Simulation summary

YRuIn4 (Pmma) by r2SCAN → volume per atom 22.5 A^3/atom
CaCo(AsO4)F (C2/c) by r²SCAN+U → theoretical Eg 3.53 eV
Ra3In2Bi4 (C2/m) by r²SCAN+rVV10 → Vzz at the In nucleus -5.10 ×10²¹ V/m², (Vxx − Vyy)/Vzz at the In site 0.25, In quadrupolar coupling constant CQ (absolute value) 95.3 MHz, highest-frequency In NQR line 15.8 MHz
Sr2GeO4 (Pna21) by r2SCAN → mean Bader charge on strontium atoms 1.63 e, mean Bader charge on germanium atoms 2.36 e, mean Bader charge on oxygen atoms -1.41 e